Simulation summary

DFT-PBEsol gives a thin (10-10)-oriented layer of SnCo3Ta2 (thickness t ≈ 13 Å (ordered-cell indices), Ni substitution at the outermost Co sites) an avg. NN distance rNN of 2.441 angstrom, a vertical distance between the top and bottom atoms of 11.69 angstrom and a first-neighbor distance from a substitutional site to the film's host atoms of 2.433 angstrom.

DFT-r2SCAN gives a neutral O vacancy in K2ScRuO6 (Fm-3m) (40-atom cell) a density of states N(E) averaged over approximately EF ± 0.4 eV of 0.471 states/eV per atom.

DFT (LDA) predicts that Sn3ZnO4 (Amm2) has an electron effective mass of 0.58 m0.

DFT (LDA) gives Ga5NP3As (R3m) (remark: doubtful: it includes the strain energy of another functional's geometry) an enthalpy of formation of -0.31 eV per atom.